DFT results

α-cristobalite SiO₂(101) surface with 4.9 single silanol groups/nm², reaction Ge-O-H* + Ti(OMe)4 → Ge-O-Ti(OMe)3* + MeOH (next cycle's ligand exchange; following O-H* + GeCl4 → O-GeCl3* + HCl and then O-GeCl3* + H2O → O-GeCl2(OH)* + HCl and then O-GeCl2(OH)* + H2O → O-GeCl(OH)2* + HCl and then O-GeCl(OH)2* + H2O → O-Ge(OH)3* + HCl; the grafted Ge is bonded to one O of the surface), periodic cell with a 1.63 nm² cross section by rev-vdW-DF2//r2SCAN+rVV10 (remark: r2SCAN+rVV10 missed its lab check on barriers) -> activation energy E_a measured from the adsorbed state 0.52 eV, barrier height measured from the separated reactants -0.81 eV, back-reaction barrier from the surface-bound products 0.46 eV, overall barrier height including desorption, max(E_j − E_i) over all states i and later states j 0.69 eV
2×1-reconstructed clean Ge(001), reaction P(SiH3)3(g) → P(SiH3)2* + SiH3* (dissociative adsorption; the two halves go to facing atoms of two dimer rows) at whichever two nearby dimer atoms give the lowest path (bare Ge and bare Ge), 2.56 nm² slab cell by r2SCAN+rVV10 (remark: this method missed its lab check on barriers) -> E_a from the adsorbed state 0.22 eV, E_TS − E(separated reactants) -1.23 eV, activation energy for the back reaction 0.33 eV
clean Si(001)-2×1 with rebonded SB steps, reaction NH3(g) → NH2* + H* (dissociative adsorption) at the two atoms of the upper terrace's last dimer (bare Si and bare Si), 4.73 nm² cell by RPBE//r2SCAN+rVV10 (remark: r2SCAN+rVV10 missed its lab check on barriers; the steps were kept buckled, though a level form with spins is lower in some methods) -> E_a from the adsorbed state 1.03 eV, E_TS − E(separated reactants) -0.05 eV, activation energy for the back reaction 1.61 eV
(0001) surface of β-Si₃N₄ covered with NH₂ (6.0 nm⁻²) and NH (6.0 nm⁻²), reaction N-Ta(NMe2)4* + N2H4 → N-Ta(NMe2)3(NHNH2)* + HNMe2 (co-reactant's ligand exchange; following N-H* + Ta(NMe2)5 → N-Ta(NMe2)4* + HNMe2; the grafted Ta is bonded to one NH of the surface), periodic cell with a 1.50 nm² cross section by HSE06-D3(BJ)//r2SCAN+rVV10 (remark: r2SCAN+rVV10 missed its lab check on barriers; a higher saddle may lie on the way) -> activation energy E_a measured from the adsorbed state 1.42 eV, barrier height measured from the separated reactants 0.89 eV, back-reaction barrier from the surface-bound products 0.48 eV, overall barrier height including desorption, max(E_j − E_i) over all states i and later states j 1.42 eV
clean GaAs(110) (ε_∥ = −1.5%), reaction AsH3(g) → AsH2* + H* (dissociative adsorption; AsH2 goes to the Ga atom and H to the As atom) at two bonded surface atoms (bare Ga and bare As), 1.31 nm² slab cell by rev-vdW-DF2//r2SCAN+rVV10 (remark: r2SCAN+rVV10 missed its lab check on barriers) -> E_a from the adsorbed state 1.08 eV, E_TS − E(separated reactants) 0.58 eV, activation energy for the back reaction 0.66 eV
fluorinated beta-Ga₂O₃(010), 11.6 F/nm², ligand transfer F* + SiF3Cl → Cl* + SiF4, which hands Cl to a top Ga atom (originally bonded to 3 F and 2 O), lateral cell area of 1.37 nm² by ωB97M-V//r2SCAN+rVV10 (remark: r2SCAN+rVV10 missed its lab check on barriers; the barrier may be largely the molecule's release from another site; the surface is metastable, as it has a lower form) -> E_a from the adsorbed state 0.48 eV, E_TS − E_separated reactants -0.39 eV, energy barrier of the back reaction from the adsorbed products 0.24 eV
AlAs (110) surface, otherwise clean, reaction C2H5* + H* → C2H6(g) (recombinative desorption) at two top atoms that face each other across a trough (Al-C2H5 and As-H), 1.36 nm² slab cell by RPBE//r2SCAN+rVV10 (remark: r2SCAN+rVV10 missed its lab check on barriers) -> reaction barrier 1.01 eV, reverse barrier height with respect to the products in their adsorbed state 1.79 eV
Hf₂Si₂O₅N₂ glass, reaction Si-O + HCl → Si-Cl + H-O of one molecule with one Si-O bond, at the bond with the lowest TS energy found by PBE0-D3(BJ) on r2SCAN+rVV10 geometries (remark: barely checked against measurements; a learned potential made the glass; probably about 0.2 eV too low, to judge by coupled cluster on molecules; the search is unsure in glasses with a metal; the molecule may have easier ways to react; the attacked bond doesn't fully break; a higher saddle may lie on the way; includes the molecule's move from another atom, where it may react more easily) -> E_TS − E(lowest state of the molecule beside the bond) 0.39 eV
a-Si₂N₂O slab carrying 1.7 NH₂, 3.4 OH and 3.4 NH per nm² of surface, etch step (*N)(*O)2SiF + HF(g) + HF(g) → (*N)(*O)SiF2 + *OH + HF(g) (HF breaking the Si-O back bond, with a second HF as the proton's relay), at the Si initially bonded to F (1.59 Å), O (1.62 Å), O (1.62 Å) and N (1.70 Å), breaking its 1.62 Å bond, 1.18 nm² cell by HSE06-D3(BJ)//r2SCAN+rVV10 (remark: r2SCAN+rVV10 missed its lab check on barriers; its edge-sharing tetrahedra may be unusually reactive; one patch of a glass that a learned potential made; one site of one small amorphous model; the surface is metastable, as it has a lower form) -> E_a (from the adsorbed state) 1.25 eV, energy of the transition state with respect to the infinitely separated reactants -0.16 eV, energy barrier for the back reaction from the adsorbed product complex 0.77 eV
H/4H-SiC(0001) at a coverage of one H on every surface Si site, etch step (*C)3Si• + BCl3(g) → (*C)3SiCl + BCl2(g) (the dangling bond taking Cl from BCl3), periodic slab with a lateral area of 0.98 nm² by HSE06-D3(BJ)//r2SCAN+rVV10 with a ωB97M-V cluster correction (remark: r2SCAN+rVV10 missed its lab check on barriers; on the hexagonally stacked one of this polytype's two terraces; semilocal DFT tends to lower or remove radicals' barriers) -> E_a (from the adsorbed state) 0.71 eV, energy of the transition state with respect to the infinitely separated reactants 0.34 eV, energy barrier for the back reaction from the adsorbed product complex 0.55 eV, maximum energy increase from any state to any later state along the reaction path, counting desorption 0.71 eV
hydroxylated alpha-Al₂O₃ (0001) surface with 15.3 bridging OH groups per square nanometre, reaction O-H* + (O)2ZrCl2* → (O)3ZrCl* + HCl (later ligand exchange; following O-H* + ZrCl4 → O-ZrCl3* + HCl and then O-H* + O-ZrCl3* → (O)2ZrCl2* + HCl; the grafted Zr is bonded to two O and one OH of the surface), 1.37 nm² slab cell by ωB97M-V//r2SCAN+rVV10 (remark: r2SCAN+rVV10 missed its lab check on barriers; a higher saddle may lie on the way; other bonds change too; the products lie above the transition state; the saddle covers only part of the step) -> reaction barrier 1.25 eV, energetic span δE, max(E_j − E_i) with state j after state i, desorption included 1.59 eV
clean β-Mo₂N(001) surface, etch step CH3F(g) → CH3 (on 1 Mo) + F (on 1 Mo) (CH3F breaking its C-F bond), lateral cell area of 1.44 nm² by r2SCAN+rVV10 (remark: not checked against measurements; its electronic state is in doubt; r2SCAN+rVV10's magnetism here may be an artefact; the surface is metastable, as it has a lower form) -> E_a from the adsorbed state 0.76 eV, E_TS − E_separated reactants 0.19 eV, energy barrier for the back reaction 2.70 eV, overall energy barrier (largest energy rise from any state to any later state) 0.76 eV